DFT results

* Mg2 Ni1 [Fm-3m, No. 225]: PET-OMat-S (machine-learned potential) total-energy difference E − E_P6222 218.8 meV per atom